Computed values

Crystal & Space group & Theory & Mean atomic volume [Å^3/atom] \\
\hline
Mg1 S1 Sc2 & R$\bar{3}$m, No. 166 & DFT-r2SCAN & 21.5 \\
Ir1 Ni2 Ta2 & P4/mbm, No. 127 & DFT-r2SCAN & 14.0 \\
C2 O1 Zr4 & C2/m, No. 12 & DFT-r2SCAN & 14.5 \\
S4 Sc4 Se1 & C2/m, No. 12 & DFT-r2SCAN & 20.3 \\
Cu1 La1 O3 Rb1 & C2/m, No. 12 & DFT-r2SCAN & 16.3 \\
F2 Gd1 S2 Y1 & P4mm, No. 99 & DFT-r2SCAN & 16.5 \\
Mg2 Na2 S6 U1 & C2/m, No. 12 & DFT-r2SCAN & 22.1 \\
La1 P1 Pd1 & I4$_1$md, No. 109 & DFT-r2SCAN & 21.3 \\
Ba2 Bi5 Zn1 & I4mm, No. 107 & r2SCAN+rVV10 & 34.1 \\
Cs1 Ga1 I6 U1 & P$\bar{3}$1c, No. 163 & r2SCAN+U & 53.8 \\
Hg1 P2 & P6$_3$/mmc, No. 194 & r2SCAN+rVV10 & 22.5 \\
Au5 Ba5 Sr1 & C2/m, No. 12 & DFT-r2SCAN & 39.2 \\
LaCdSnH & P4/nmm & DFT-r2SCAN & 21.2 \\
CaScAgAu & P4mm & DFT-r2SCAN & 21.9 \\
Fe2 Si2 U1 & I4/mmm, No. 139 & DFT-r2SCAN & 15.6 \\
Pu(SeO3)2 & P21/c & r2SCAN+U & 14.7 \\
Ba4 Cl1 I2 Rh1 & P2/m, No. 10 & r2SCAN+rVV10 & 38.2 \\
O12 P3 W2 & R$\bar{3}$, No. 148 & r2SCAN+U & 13.9 \\
Fe1 O6 Ti1 Tl2 & R3, No. 146 & r2SCAN+U & 11.9 \\
Li1 Pa3 S8 Sc3 & R$\bar{3}$m, No. 166 & DFT-r2SCAN & 20.5 \\
Fe1 Pd14 Ta1 & P4/mmm, No. 123 & DFT-r2SCAN & 14.9 \\
Ti4Al2CO & P-3m1 & DFT-r2SCAN & 13.4 \\
ordered Sr$_{0.875}$Ca$_{0.125}$ & P$\bar{6}$m2, No. 187 & DFT-r2SCAN & 54.6 \\
Mn1 Se3 Tl1 V1 & Cmcm, No. 63 & DFT-r2SCAN & 23.5 \\